According to r²SCAN+rVV10, an O atom (bonded to C, and to Si of the surface; accepting an H bond from O) of intact adsorbed acetylacetone (enol) on clean Si(111)-(2×2) adatom–rest-atom surface (adsorbed at an areal density of 0.65/nm²) (remark: the real surface's full reconstruction is left out; at best metastable, as a reacted form is lower) has an internuclear distance of the oxygen-carbon bond of 1.39 angstrom, an O–Si(surf) bond length of 1.71 angstrom, an acceptor···H separation in the H bond accepted from O–H of 1.95 angstrom and a height relative to the topmost heavy atom of the surface before adsorption of 1.6 angstrom.